According to DFT (PBEsol), InLaTe2 in R3m, #160 has a lattice constant a of 4.531 Å, a lattice constant c of 24.18 Å, a density of 5.897 g/cm³, a mean distance to the nearest neighbour of 3.233 Å and a mean distance from La to its 6 nearest neighbours of 3.198 Å.
According to DFT (PBEsol), GeSi3 in P-4m2, #115 (at 1.5 GPa) has a lattice constant a of 3.868 Å, a lattice constant c of 5.460 Å, a density of 3.188 g/cm³, a mean distance to the nearest neighbour of 2.359 Å, a shortest distance from Si to its first shell of neighbours of 2.350 Å and a longest distance from Si to its first shell of neighbours of 2.385 Å.
At the DFT (r2SCAN) level, Al5C3N in P63mc, #186 (-1% uniaxial strain along [11-20]) shows a lattice constant a of 3.289 Å, a lattice constant c of 21.71 Å, a density of 3.041 g/cm³, a mean distance to the nearest neighbour of 1.919 Å, a shortest distance from C to its first shell of neighbours of 1.887 Å and a longest distance from C to its first shell of neighbours of 2.193 Å. In the lab, unstrained Al5C3N (P63mc) shows a density of 3.039 g/cm³ (X-ray density, X-ray diffraction). In the lab, unstrained Al5C3N (hexagonal, P63mc) shows a = 3.287, c = 21.634 Å.
At the DFT (r2SCAN) level, Hf2S in P63/mmc, #194 (-1.5% biaxial strain in the (0001) plane) shows a lattice constant a of 3.331 Å, a lattice constant c of 11.86 Å, a density of 11.34 g/cm³, a mean distance to the nearest neighbour of 2.622 Å, a shortest distance from S to its first shell of neighbours of 2.622 Å and a longest distance from S to its first shell of neighbours of 2.622 Å. As measured, unstrained Hf2S (P63/mmc) has a density of 11 g/cm³ (x-ray). As measured, unstrained Hf2S (hexagonal, P63/mmc) has a = 3.374, c = 11.788 Å.